triclinic SnAg2BaSe2STe in P1 by DFT (PBEsol) -> avg. distance from S to its 2 NNs 2.456 Å
monoclinic TlSO2F in P21/m by hybrid DFT (HSE06) -> avg. distance from S to its 2 NNs 1.462 Å